Relaxed structures from a DFT study of interstitial O near the interface of Al2O3 on GaN(0001)

They can include metastable forms and reference structures, such as a clean host or a free molecule. Learned potentials proposed many of the starting structures, and made any amorphous part.

A periodic cell (Al52Ga75H4N75O80, charge -1, net moment 1 μB), relaxed in r2SCAN:
286
Lattice="11.4785 0 0 -0.4415 11.47 0 -0.3313 -0.3754 23.6772" pbc="T T T"
N 5.605 3.253 -0.001
N 0.797 10.101 0.029
N 8.752 2.454 0.146
N 2.542 4.013 0.06
N 7.887 5.5 0.09
N 6.546 0.179 0.239
N 0.344 1.697 0.193
N 10.98 4.795 0.15
N 4.744 6.286 0.207
N 6.971 8.559 0.164
N 3.908 9.385 0.185
N 1.694 7.075 0.257
N 10.058 7.837 0.299
N 9.161 10.892 0.285
Ga 5.17 1.497 0.669
Ga 2.167 2.208 0.691
Ga 7.367 3.739 0.698
Ga 2.55 10.649 0.725
Ga 10.486 3.018 0.781
Ga 4.323 4.48 0.755
Ga 1.249 5.252 0.803
Ga 9.6 6.011 0.824
Ga 6.565 6.755 0.784
Ga 3.485 7.598 0.828
Ga 0.352 8.371 0.829
Ga 5.674 9.833 0.824
Ga 10.971 11.344 0.793
Ga 8.307 0.73 0.862
Ga 8.693 9.086 0.886
N 5.192 1.446 2.667
N 2.119 2.211 2.668
N 10.512 2.978 2.733
N 7.405 3.732 2.697
N 4.312 4.496 2.722
N 1.242 5.271 2.748
N 6.538 6.792 2.746
N 2.545 10.634 2.7
N 10.96 11.38 2.739
N 8.295 0.693 2.789
N 9.626 6.021 2.773
N 3.441 7.576 2.766
N 0.362 8.338 2.769
N 8.731 9.094 2.812
N 5.654 9.86 2.765
Ga 3.438 0.944 3.339
Ga 5.645 3.22 3.337
Ga 6.512 0.189 3.371
Ga 0.363 1.701 3.359
Ga 8.735 2.486 3.378
Ga 2.557 3.981 3.364
Ga 10.956 4.754 3.393
Ga 7.849 5.504 3.369
Ga 4.767 6.281 3.36
Ga 1.68 7.052 3.398
Ga 10.068 7.811 3.396
Ga 6.962 8.574 3.409
Ga 3.873 9.369 3.372
Ga 0.804 10.12 3.399
Ga 9.187 10.886 3.401
N 6.522 0.18 5.321
N 3.427 0.936 5.301
N 0.352 1.69 5.318
N 8.745 2.468 5.334
N 5.646 3.225 5.299
N 2.543 3.982 5.323
N 10.95 4.748 5.347
N 7.853 5.518 5.322
N 4.761 6.291 5.315
N 1.668 7.043 5.346
N 10.068 7.809 5.346
N 3.87 9.358 5.324
N 0.789 10.106 5.345
N 9.19 10.878 5.349
N 6.97 8.588 5.352
Ga 5.189 1.447 5.949
Ga 4.318 4.501 5.929
Ga -0.085 -0.087 5.995
Ga 8.293 0.677 5.965
Ga 2.107 2.2 5.976
Ga 10.515 2.961 5.98
Ga 7.411 3.737 5.955
Ga 1.231 5.261 5.993
Ga 9.617 6.024 5.971
Ga 6.532 6.795 5.957
Ga 3.436 7.568 5.956
Ga 0.349 8.321 5.992
Ga 8.748 9.09 5.981
Ga 5.637 9.867 5.964
Ga 2.549 10.629 5.976
N -0.077 -0.104 7.949
N 8.296 0.659 7.916
N 5.176 1.447 7.894
N 2.095 2.195 7.934
N 10.521 2.946 7.938
N 7.415 3.735 7.904
N 4.313 4.51 7.871
N 9.611 6.019 7.919
N 6.538 6.81 7.9
N 3.428 7.57 7.905
N 0.35 8.308 7.943
N 8.762 9.082 7.927
N 5.632 9.873 7.909
N 2.535 10.622 7.922
N 1.22 5.258 7.961
Ga 8.739 2.444 8.538
Ga 5.633 3.232 8.503
Ga 2.572 3.974 8.545
Ga 4.767 6.296 8.501
Ga 6.977 8.61 8.53
Ga 6.512 0.194 8.553
Ga 3.422 0.926 8.579
Ga 0.346 1.661 8.63
Ga 10.907 4.743 8.579
Ga 7.844 5.527 8.559
Ga 1.681 7.053 8.585
Ga 10.067 7.787 8.595
Ga 3.865 9.358 8.55
Ga 0.791 10.078 8.615
Ga 9.193 10.866 8.59
N 5.625 3.253 10.426
N 4.775 6.312 10.424
N 6.485 0.237 10.493
N 3.396 0.919 10.526
N 8.739 2.442 10.47
N 2.598 3.968 10.503
N 10.879 4.734 10.544
N 7.816 5.534 10.514
N 10.072 7.755 10.541
N 6.981 8.655 10.46
N 3.851 9.369 10.489
N 9.207 10.862 10.534
N 0.337 1.621 10.62
N 1.702 7.025 10.565
N 0.801 10.014 10.572
Ga 7.393 3.718 11.031
Ga 1.223 5.211 11.006
Ga 5.149 1.51 11.148
Ga 10.471 2.921 11.142
Ga 4.37 4.55 11.086
Ga 6.506 6.86 11.085
Ga 3.492 7.583 11.114
Ga 8.759 9.086 11.136
Ga 5.63 9.916 11.079
Ga 8.276 0.658 11.173
Ga 2.116 2.202 11.192
Ga 2.532 10.61 11.206
Ga 9.545 6.018 11.269
Ga 0.341 8.234 11.261
Ga -0.521 11.253 11.3
H 8.294 0.594 12.702
O 7.304 3.371 12.841
O 1.093 5.025 12.833
O 4.798 1.9 12.92
O 4.743 4.761 12.942
O 6.54 7.346 12.852
O 3.885 7.514 12.916
O 5.333 10.009 12.889
O 1.814 2.446 13.019
O 9.011 8.886 12.956
O 10.379 3.003 13.067
O 9.083 6.112 13.102
O -0.278 10.661 13.082
O 2.528 10.852 13.081
O 0.239 7.847 13.152
Al 5.588 3.28 13.73
Al 8.071 7.57 13.739
Al 0.489 3.592 13.79
Al 8.695 2.901 13.876
Al 4.05 6.084 13.949
Al 0.85 6.378 13.938
Al 5.304 8.396 13.863
Al 4.143 10.922 13.928
Al 10.52 9.159 14.081
Al 1.089 11.12 14.304
Al 2.796 2.363 14.506
O 8.616 1.315 14.705
O -0.26 5.226 14.84
O 2.431 6.19 14.765
Al 9.398 5.732 14.871
O 6.927 8.613 14.877
O 4.201 9.445 14.948
O 5.494 0.494 15.022
O 4.103 3.494 14.995
O 0.365 0.787 15.133
O 9.735 7.632 15.089
O 3.007 0.733 15.22
O 6.694 2.982 15.161
O 9.016 4.013 15.162
O 5.066 6.837 15.152
O 0.698 9.626 15.243
O 9.409 10.254 15.202
O 1.345 3.125 15.336
Al 10.1 0.511 15.35
O 7.587 6.011 15.37
Al 6.997 1.188 15.581
Al 7.913 9.668 15.917
Al 7.487 4.28 16.188
Al 6.545 7.256 16.28
Al 4.45 0.876 16.517
Al 2.417 6.525 16.507
O 7.229 11.13 16.549
Al 0.579 1.97 16.61
Al 4.046 9.224 16.641
Al 4.234 3.932 16.703
Al -0.176 5.1 16.666
O 10.254 1.509 16.792
O 2.584 8.245 16.849
O 9.703 5.858 16.936
O 0.735 6.538 16.894
Al 0.977 9.128 16.908
Al 9.655 7.649 16.98
O 8.034 8.336 17.058
O 6.117 1.473 17.196
O 5.887 4.381 17.221
O 5.339 8.261 17.331
O 3.766 2.372 17.374
O 3.207 5.229 17.409
O 0.03 3.578 17.496
O 10.78 8.933 17.46
O 3.926 10.798 17.463
O 8.454 3.858 17.729
O 6.812 6.218 17.846
O 1.386 1.294 18.027
Al 9.5 2.49 18.025
Al 7.112 0.396 18.072
O 1.567 9.862 18.506
Al 8.932 5.436 18.665
O 8.465 1.204 18.765
Al 6.004 4.817 19.034
O 9.67 7.263 19.013
Al 5.122 7.686 18.983
Al 3.489 2.408 19.135
Al 10.229 9.287 19.14
Al 1.499 -0.005 19.186
Al 4.058 10.649 19.345
O 5.874 10.83 19.253
Al 0.301 3.492 19.358
O 2.171 3.669 19.386
O 10.674 4.985 19.398
Al 2.935 5.347 19.388
O 4.632 6.045 19.415
O 3.757 8.802 19.444
O 8.648 10.144 19.374
O -0.655 11.002 19.369
O 10.54 2.22 19.48
O 1.659 6.641 19.459
O 3.393 0.643 19.606
Al 9.846 0.517 19.677
O 4.945 3.394 19.674
Al 1.947 8.441 19.659
Al -0.224 6.663 19.807
O 7.596 5.062 19.875
Al 7.075 9.726 19.884
O 6.487 8.121 19.96
O 0.107 8.5 20.092
O 1.586 -0.258 21.14
O 0.538 3.641 21.298
O 3.044 5.177 21.319
O 3.974 10.636 21.319
O 9.33 0.638 21.424
O 6.749 2.086 21.395
O 3.454 2.334 21.479
O 2.036 8.658 21.48
Al 3.178 0.48 21.646
Al 5.307 3.024 21.553
O 10.777 6.309 21.561
O 8.999 3.828 21.675
O 5.807 4.814 21.682
Al 7.613 5.108 21.712
O 10.013 9.259 21.745
Al 0.471 9.605 21.744
O 7.22 9.78 21.657
Al 2.244 3.669 21.835
O 8.017 6.921 21.756
O 4.834 7.658 21.784
Al 8.367 2.132 21.932
Al 10.619 4.518 21.941
Al 6.63 8.073 21.89
Al 4.476 5.924 22.018
Al 3.667 9.014 21.996
Al 9.628 7.521 22.146
Al 8.759 10.481 22.139
H -0.014 1.301 22.849
H 6.257 -0.223 22.895
H 1.366 6.728 22.913
N 3.103 0.539 23.631

A periodic cell (Al52Ga75H4N75O80), relaxed in r2SCAN:
286
Lattice="11.4785 0 0 -0.4415 11.47 0 -0.3313 -0.3754 23.6772" pbc="T T T"
N 5.605 3.251 0.025
N 2.542 4.018 0.03
N 0.794 10.105 0.033
N 10.974 4.802 0.15
N 7.883 5.506 0.108
N 6.542 0.184 0.247
N 0.339 1.704 0.193
N 8.745 2.462 0.155
N 4.737 6.294 0.225
N 6.967 8.565 0.174
N 3.906 9.391 0.182
N 1.689 7.082 0.255
N 10.052 7.843 0.302
N 9.159 10.902 0.288
Ga 5.166 1.499 0.669
Ga 2.164 2.22 0.674
Ga 7.361 3.746 0.703
Ga 4.313 4.484 0.745
Ga 2.545 10.655 0.716
Ga 10.482 3.026 0.777
Ga 1.249 5.254 0.785
Ga 9.597 6.019 0.824
Ga 6.56 6.762 0.787
Ga 3.477 7.61 0.827
Ga 0.345 8.377 0.826
Ga 5.668 9.839 0.823
Ga 10.969 11.35 0.79
Ga 8.304 0.736 0.861
Ga 8.69 9.096 0.883
N 5.189 1.445 2.676
N 2.117 2.213 2.662
N 10.51 2.979 2.736
N 7.403 3.733 2.709
N 4.308 4.496 2.721
N 1.242 5.271 2.739
N 2.543 10.634 2.699
N 10.958 11.382 2.742
N 8.293 0.694 2.794
N 9.625 6.024 2.779
N 6.537 6.794 2.754
N 3.437 7.579 2.768
N 0.36 8.338 2.771
N 8.729 9.097 2.816
N 5.651 9.861 2.769
Ga 3.433 0.943 3.334
Ga 5.641 3.219 3.334
Ga 6.51 0.188 3.371
Ga 0.362 1.702 3.355
Ga 8.735 2.487 3.379
Ga 2.553 3.979 3.359
Ga 10.957 4.755 3.39
Ga 7.85 5.506 3.371
Ga 4.764 6.281 3.355
Ga 1.676 7.05 3.394
Ga 10.067 7.813 3.396
Ga 6.961 8.575 3.408
Ga 3.871 9.37 3.371
Ga 0.802 10.119 3.396
Ga 9.187 10.887 3.401
N 6.521 0.178 5.325
N 3.424 0.934 5.3
N 0.351 1.688 5.319
N 8.745 2.465 5.338
N 5.644 3.223 5.3
N 2.541 3.98 5.32
N 10.949 4.747 5.346
N 7.853 5.516 5.326
N 4.76 6.289 5.313
N 1.666 7.04 5.345
N 10.066 7.808 5.349
N 3.869 9.356 5.325
N 0.787 10.103 5.346
N 6.97 8.586 5.355
N 9.189 10.876 5.352
Ga 5.185 1.446 5.946
Ga 4.313 4.501 5.928
Ga 11.392 -0.088 5.997
Ga 8.292 0.676 5.967
Ga 2.104 2.199 5.976
Ga 10.513 2.96 5.982
Ga 7.408 3.736 5.956
Ga 1.228 5.259 5.995
Ga 9.616 6.023 5.974
Ga 6.529 6.794 5.958
Ga 3.433 7.566 5.956
Ga 0.347 8.319 5.995
Ga 8.745 9.089 5.984
Ga 5.634 9.866 5.965
Ga 2.545 10.627 5.975
N 8.299 0.649 7.92
N 5.177 1.437 7.891
N 2.094 2.189 7.934
N 10.521 2.939 7.939
N 7.418 3.726 7.905
N 4.312 4.503 7.868
N 9.614 6.011 7.921
N 6.539 6.801 7.901
N 3.43 7.561 7.903
N 0.352 8.298 7.945
N 8.764 9.072 7.933
N 5.634 9.864 7.911
N 2.536 10.612 7.919
N -0.076 -0.114 7.952
N 1.221 5.25 7.961
Ga 8.742 2.436 8.541
Ga 5.631 3.225 8.502
Ga 4.768 6.285 8.509
Ga 6.978 8.598 8.538
Ga 6.512 0.185 8.552
Ga 3.422 0.915 8.577
Ga 0.346 1.652 8.637
Ga 2.573 3.967 8.552
Ga 10.911 4.734 8.589
Ga 7.849 5.519 8.565
Ga 1.684 7.042 8.593
Ga 10.071 7.776 8.606
Ga 3.865 9.346 8.554
Ga 0.794 10.067 8.62
Ga 9.195 10.855 8.597
N 5.623 3.245 10.419
N 4.779 6.3 10.429
N 6.49 0.226 10.493
N 3.395 0.906 10.517
N 8.742 2.423 10.474
N 2.6 3.96 10.504
N 10.882 4.721 10.547
N 7.824 5.525 10.515
N 10.079 7.741 10.546
N 6.983 8.643 10.464
N 3.854 9.356 10.487
N 9.214 10.842 10.544
N 0.333 1.609 10.618
N 1.709 7.013 10.566
N 0.805 9.999 10.57
Ga 7.391 3.712 11.027
Ga 1.223 5.202 11.023
Ga 5.144 1.502 11.143
Ga 4.368 4.541 11.103
Ga 6.51 6.847 11.101
Ga 3.496 7.575 11.133
Ga 5.629 9.904 11.094
Ga 8.275 0.648 11.167
Ga 2.113 2.191 11.189
Ga 10.471 2.913 11.167
Ga 8.758 9.066 11.161
Ga 2.533 10.598 11.212
Ga 9.552 6.007 11.293
Ga 0.347 8.222 11.279
Ga -0.513 11.243 11.314
H 8.312 0.531 12.706
O 7.29 3.356 12.821
O 1.086 5.02 12.842
O 4.777 1.894 12.902
O 6.547 7.329 12.86
O 3.9 7.512 12.925
O 5.333 10.003 12.894
O 1.797 2.428 13
O 4.743 4.756 12.953
O 9.009 8.852 12.966
O 10.364 3.011 13.08
O 9.109 6.091 13.114
O 0.254 7.83 13.149
O -0.268 10.641 13.078
O 2.528 10.825 13.073
Al 5.571 3.261 13.733
Al 0.484 3.591 13.806
Al 8.064 7.531 13.785
Al 8.661 2.927 13.9
Al 5.327 8.39 13.895
Al 4.133 10.907 13.939
Al 4.076 6.092 13.969
Al 0.858 6.369 13.962
Al 10.526 9.145 14.094
Al 1.091 11.094 14.323
Al 2.792 2.316 14.473
O 8.613 1.304 14.661
O 2.45 6.176 14.767
O -0.235 5.21 14.876
Al 9.43 5.731 14.898
O 6.933 8.634 14.874
O 5.491 0.497 15.008
O 4.096 3.428 14.981
O 4.218 9.441 14.963
O 0.367 0.776 15.133
O 6.721 2.972 15.123
O 9.769 7.644 15.082
O 3.011 0.686 15.196
O 8.989 4.034 15.179
O 5.087 6.847 15.176
O 0.705 9.59 15.241
O 9.416 10.274 15.177
Al 10.102 0.53 15.339
O 1.369 3.096 15.314
O 7.609 6.071 15.321
Al 6.993 1.191 15.572
Al 7.917 9.703 15.887
Al 7.43 4.31 16.195
Al 6.618 7.253 16.371
Al 4.445 0.857 16.516
Al 2.435 6.529 16.503
O 7.242 11.162 16.538
Al 0.574 1.998 16.591
Al 4.169 3.885 16.686
Al -0.164 5.161 16.724
Al 4.089 9.203 16.654
O 10.235 1.587 16.752
O 0.732 6.643 16.844
O 9.706 5.897 16.918
O 2.635 8.235 16.863
Al 0.99 9.06 16.905
Al 9.672 7.693 16.963
O 8.069 8.404 17.04
O 5.798 4.322 17.133
O 6.097 1.471 17.184
O 3.711 2.327 17.385
O 3.141 5.186 17.403
O 5.38 8.241 17.369
O 0.116 3.618 17.486
O 10.784 8.972 17.46
O 3.944 10.782 17.466
O 8.409 3.877 17.719
O 7.052 6.183 17.861
O 1.353 1.245 17.985
Al 9.459 2.522 18.023
Al 7.105 0.409 18.066
O 1.576 9.838 18.505
Al 8.745 5.565 18.582
O 8.458 1.215 18.762
Al 6.043 4.854 18.877
O 9.657 7.316 19.012
Al 5.128 7.705 19.025
Al 10.217 9.29 19.139
Al 1.503 -0.03 19.174
Al 3.519 2.414 19.162
Al 0.287 3.535 19.349
O 4.656 6.044 19.34
Al 4.056 10.652 19.345
O 5.871 10.85 19.258
O 10.54 2.244 19.447
O 2.181 3.654 19.435
O 10.684 5.021 19.356
Al 2.947 5.35 19.364
O 1.659 6.643 19.441
O 8.648 10.173 19.405
O -0.654 11.011 19.375
O 3.762 8.808 19.477
O 3.376 0.639 19.597
O 4.968 3.41 19.647
Al 9.851 0.537 19.673
Al 1.944 8.433 19.665
Al -0.25 6.672 19.798
O 7.553 5.037 19.901
Al 7.072 9.757 19.905
O 6.491 8.152 19.992
O 0.102 8.508 20.102
O 1.588 -0.264 21.144
O 0.519 3.653 21.297
O 3.054 5.198 21.302
O 3.976 10.646 21.324
O 9.338 0.663 21.428
O 6.737 2.082 21.418
O 3.476 2.338 21.46
Al 5.31 3.051 21.492
O 2.032 8.65 21.489
Al 3.176 0.482 21.64
O 10.763 6.317 21.56
O 8.985 3.837 21.686
O 5.79 4.81 21.735
Al 7.591 5.112 21.709
Al 0.466 9.601 21.736
O 7.214 9.804 21.681
Al 2.242 3.68 21.777
O 8.005 6.923 21.768
O 4.833 7.655 21.789
O 10.009 9.266 21.759
Al 8.365 2.143 21.934
Al 10.605 4.532 21.931
Al 6.629 8.086 21.893
Al 4.471 5.927 22.037
Al 3.666 9.018 21.982
Al 9.617 7.528 22.143
Al 8.763 10.498 22.133
H -0.025 1.308 22.849
H 6.251 -0.217 22.902
H 1.363 6.742 22.911
N 3.1 0.546 23.631

A periodic cell (Al52Ga75H4N75O80, charge -2), relaxed in r2SCAN:
286
Lattice="11.4785 0 0 -0.4415 11.47 0 -0.3313 -0.3754 23.6772" pbc="T T T"
N 5.615 3.236 0.023
N 2.555 4.005 0.042
N 0.81 10.09 0.012
N 8.766 2.448 0.144
N 7.894 5.486 0.099
N 6.559 0.172 0.249
N 0.359 1.69 0.194
N 10.994 4.773 0.173
N 4.749 6.281 0.222
N 1.707 7.064 0.248
N 10.075 7.821 0.226
N 6.985 8.555 0.173
N 3.927 9.381 0.186
N 9.188 10.888 0.27
Ga 5.18 1.486 0.673
Ga 2.183 2.204 0.679
Ga 7.374 3.726 0.698
Ga 4.335 4.468 0.75
Ga 2.563 10.64 0.71
Ga 10.495 2.999 0.791
Ga 1.27 5.24 0.8
Ga 9.608 6.01 0.804
Ga 6.575 6.747 0.778
Ga 3.496 7.598 0.825
Ga 0.353 8.357 0.796
Ga 5.69 9.827 0.829
Ga 10.991 11.334 0.783
Ga 8.325 0.718 0.851
Ga 8.721 9.072 0.851
N 5.198 1.433 2.676
N 2.127 2.202 2.664
N 10.52 2.964 2.741
N 7.414 3.718 2.704
N 4.317 4.486 2.725
N 1.252 5.26 2.746
N 6.545 6.781 2.747
N 0.366 8.325 2.748
N 2.552 10.623 2.693
N 10.971 11.37 2.734
N 8.305 0.679 2.784
N 9.635 6.015 2.761
N 3.446 7.568 2.766
N 8.746 9.081 2.79
N 5.663 9.85 2.771
Ga 3.442 0.932 3.336
Ga 5.651 3.209 3.335
Ga 6.522 0.179 3.369
Ga 0.373 1.688 3.358
Ga 8.742 2.472 3.379
Ga 2.564 3.97 3.365
Ga 10.962 4.746 3.386
Ga 7.859 5.493 3.362
Ga 4.772 6.271 3.355
Ga 1.684 7.044 3.389
Ga 10.077 7.8 3.388
Ga 6.977 8.562 3.397
Ga 3.88 9.36 3.368
Ga 0.811 10.104 3.388
Ga 9.197 10.871 3.39
N 6.526 0.169 5.321
N 3.426 0.925 5.301
N 0.356 1.677 5.318
N 8.749 2.454 5.335
N 5.648 3.213 5.301
N 2.544 3.97 5.324
N 10.952 4.736 5.342
N 7.858 5.504 5.319
N 4.763 6.279 5.314
N 1.669 7.03 5.34
N 10.072 7.796 5.34
N 6.976 8.575 5.344
N 3.871 9.346 5.322
N 0.791 10.09 5.338
N 9.194 10.864 5.341
Ga 5.19 1.434 5.946
Ga 4.318 4.489 5.93
Ga 8.299 0.663 5.964
Ga 2.108 2.189 5.981
Ga 10.518 2.949 5.981
Ga 7.413 3.724 5.956
Ga 1.231 5.249 5.994
Ga 9.62 6.011 5.97
Ga 6.535 6.782 5.951
Ga 3.436 7.555 5.955
Ga 0.352 8.307 5.992
Ga 8.752 9.076 5.978
Ga 5.641 9.853 5.957
Ga 2.549 10.616 5.973
Ga -0.523 11.369 5.993
N -0.078 -0.117 7.948
N 8.296 0.645 7.913
N 5.171 1.432 7.89
N 2.089 2.185 7.939
N 10.519 2.933 7.938
N 7.414 3.72 7.904
N 4.304 4.497 7.872
N 9.611 6.002 7.917
N 6.536 6.794 7.895
N 3.424 7.554 7.903
N 0.348 8.291 7.942
N 8.761 9.066 7.924
N 5.629 9.857 7.9
N 2.53 10.608 7.918
N 1.216 5.243 7.961
Ga 6.51 0.178 8.545
Ga 8.74 2.429 8.545
Ga 5.627 3.219 8.5
Ga 4.764 6.282 8.503
Ga 6.973 8.595 8.527
Ga 3.861 9.343 8.547
Ga 3.414 0.912 8.58
Ga 0.339 1.648 8.64
Ga 2.563 3.964 8.56
Ga 10.906 4.727 8.592
Ga 7.844 5.514 8.561
Ga 1.677 7.034 8.594
Ga 10.066 7.769 8.598
Ga 0.787 10.062 8.617
Ga 9.192 10.85 8.591
N 5.613 3.241 10.419
N 4.769 6.297 10.424
N 6.48 0.22 10.479
N 3.38 0.904 10.523
N 8.737 2.425 10.475
N 2.583 3.959 10.52
N 7.814 5.521 10.513
N 10.067 7.733 10.54
N 6.969 8.639 10.453
N 3.842 9.354 10.482
N 9.203 10.844 10.532
N 0.323 1.606 10.628
N 10.873 4.716 10.555
N 1.697 7.003 10.571
N 0.79 9.994 10.57
Ga 7.386 3.703 11.024
Ga 5.142 1.49 11.13
Ga 4.36 4.537 11.093
Ga 1.208 5.196 11.054
Ga 6.501 6.844 11.089
Ga 3.486 7.57 11.119
Ga 8.748 9.065 11.129
Ga 5.62 9.903 11.08
Ga 8.268 0.64 11.175
Ga 2.101 2.188 11.21
Ga 10.463 2.909 11.183
Ga 2.521 10.592 11.209
Ga 9.542 5.999 11.289
Ga 0.336 8.212 11.27
Ga -0.526 11.236 11.305
H 8.269 0.549 12.701
O 7.278 3.363 12.822
O 4.79 1.857 12.898
O 1.021 5.034 12.879
O 6.533 7.323 12.852
O 3.885 7.511 12.915
O 8.99 8.857 12.939
O 5.316 10.009 12.882
O 1.778 2.448 13.02
O 4.718 4.747 12.95
O 10.348 3.018 13.102
O 9.088 6.074 13.12
O 0.231 7.835 13.149
O -0.283 10.643 13.088
O 2.503 10.815 13.075
Al 5.551 3.247 13.721
Al 8.06 7.531 13.753
Al 8.644 2.918 13.906
Al 0.441 3.626 13.883
Al 5.299 8.398 13.875
Al 4.117 10.932 13.929
Al 4.047 6.09 13.957
Al 0.8 6.376 14.014
Al 10.506 9.155 14.045
Al 1.075 11.062 14.351
Al 2.752 2.308 14.499
O 8.606 1.308 14.686
O 2.426 6.187 14.764
Al 9.434 5.703 14.912
O 6.917 8.626 14.856
O 4.193 9.455 14.943
O 5.494 0.493 15.014
O 4.076 3.416 14.971
O -0.256 5.242 14.98
O 9.751 7.643 15.015
O 6.7 2.972 15.112
O 0.344 0.727 15.187
O 3.005 0.669 15.192
O 8.971 4.021 15.194
O 5.069 6.841 15.157
O 9.378 10.244 15.178
O 1.346 3.055 15.349
O 0.662 9.552 15.271
Al 10.066 0.5 15.38
O 7.604 6.055 15.383
Al 6.99 1.201 15.576
Al 7.851 9.725 15.88
Al 7.404 4.293 16.19
Al 6.563 7.263 16.327
Al 4.458 0.875 16.511
Al 2.415 6.541 16.496
Al 0.521 1.958 16.617
Al 4.064 9.25 16.642
O 7.235 11.185 16.557
Al 4.167 3.892 16.676
O 10.189 1.488 16.824
O 0.702 6.769 16.835
Al 9.656 7.811 16.792
O 2.652 8.237 16.854
Al 0.957 8.948 16.927
O 9.629 6.06 17.045
O 8.062 8.432 17.026
O 5.781 4.353 17.131
Al -0.244 5.275 17.119
O 6.105 1.5 17.179
O 5.394 8.336 17.296
O 3.718 2.329 17.362
O -0.078 3.531 17.405
O 3.113 5.193 17.384
O 10.747 8.935 17.544
O 3.945 10.816 17.461
O 8.382 3.993 17.725
Al 9.497 2.639 17.998
O 6.835 6.399 17.975
Al 7.13 0.474 18.083
O 1.317 1.359 18.099
O 1.577 9.85 18.481
Al 8.479 5.883 18.59
O 8.456 1.318 18.775
Al 5.99 4.813 18.89
Al 5.302 7.624 18.907
O -0.263 5.159 19.043
Al 3.534 2.395 19.132
Al 1.489 -0.02 19.172
Al 10.178 9.276 19.231
Al 0.402 3.46 19.274
O 9.598 7.295 19.322
Al 4.092 10.651 19.333
O 5.885 10.921 19.269
O 2.24 3.662 19.397
Al 2.953 5.379 19.375
O 4.646 6.034 19.361
O 1.775 6.735 19.442
O 3.856 8.816 19.43
O 8.621 10.218 19.392
O -0.666 11.015 19.398
O 10.519 2.327 19.482
O 3.404 0.633 19.601
Al 9.855 0.595 19.641
O 4.986 3.372 19.65
Al 2.051 8.486 19.646
Al -0.144 6.717 19.83
O 7.505 5.068 19.897
Al 7.055 9.818 19.935
O 6.505 8.207 20.013
O 0.162 8.526 20.113
O 1.607 -0.258 21.136
O 0.548 3.633 21.275
O 3.047 5.193 21.316
O 4.012 10.649 21.332
O 9.363 0.669 21.416
O 6.76 2.077 21.418
O 3.483 2.332 21.476
Al 5.322 3.024 21.517
O 10.793 6.222 21.523
O 2.087 8.68 21.478
Al 3.201 0.477 21.631
O 9.01 3.839 21.665
O 5.785 4.786 21.741
Al 7.586 5.096 21.704
O 10.01 9.252 21.698
Al 0.506 9.6 21.718
O 7.224 9.826 21.706
Al 2.259 3.67 21.799
O 7.989 6.901 21.774
O 4.857 7.645 21.805
Al 8.385 2.139 21.922
Al 6.642 8.092 21.893
Al 10.643 4.468 21.982
Al 4.48 5.92 22.03
Al 9.628 7.483 22.038
Al 3.714 9.019 21.987
Al 8.792 10.502 22.116
H -0.007 1.295 22.849
H 6.267 -0.231 22.905
H 1.392 6.705 22.904
N 3.115 0.532 23.629
